Simulation summary

Within DFT (r2SCAN), PaAl4 (I4/mmm) is found to have a magnetization M of 0.0 μB per atom. Within DFT (r2SCAN), NiAs-type PtBi is found to have a magnetization M of 0.0 μB per atom. hexagonal LaPt3Be2 (P6/mmm, No. 191) was studied in DFT (PBE), where its magnetization M equals 0.0 μB per atom. Within DFT (r2SCAN), Li3Ir4Ga8 (Pm-3m) is found to have a magnetization M of 0.0 μB per atom. Within DFT (r2SCAN), orthorhombic Tb3Cu4Sn4 (Immm, No. 71) (remark: 4f moments left out) is found to have a magnetization M of 0.0 μB per atom. orthorhombic GaSbO4 (Cmmm, No. 65) was studied in r²SCAN+rVV10, where its magnetization M equals 0.0 μB per atom. orthorhombic Rb3KNb4N8 (P2_12_12_1, No. 19) was studied in DFT (r2SCAN), where its magnetization M equals 0.0 μB per atom. monoclinic PdP2 (C2/c, No. 15) was studied in DFT (r2SCAN), where its magnetization M equals 0.0 μB per atom. orthorhombic Tb2Ni2Sn (Immm, No. 71) was studied in DFT (r2SCAN) (remark: 4f moments left out), where its magnetization M equals 0.0 μB per atom. Ba3Dy4O9 (R32) was studied in DFT (r2SCAN) (remark: 4f moments left out), where its magnetization M equals 0.0 μB per atom. CdInIO6 (P321) was studied in HSE06+D3, where its magnetization M equals 0.0 μB per atom. Within rev-vdW-DF2, SnBr2F2 (P4/mmm) is found to have a magnetization M of 0.0 μB per atom. Within DFT (r2SCAN), CaY2S4 (Fd-3m) is found to have a magnetization M of 0.0 μB per atom. Within DFT (r2SCAN), monoclinic Nb3Ru2CuSn3 (Cc, No. 9) is found to have a magnetization M of 0.0 μB per atom. Within DFT (r2SCAN), HgAlF5 (C2/c) is found to have a magnetization M of 0.0 μB per atom. tetragonal ZnWS4 (I-4, No. 82) was studied in r²SCAN+rVV10, where its magnetization M equals 0.0 μB per atom.